DFT results

With r²SCAN and r²SCAN+rVV10, we obtain for hexagonal NH6InP2O6 (space group P6_3mc, no. 186) an ordinary index of refraction no (E ⊥ c) of 1.626 and a refractive index for polarisation parallel to the c-axis of 1.558.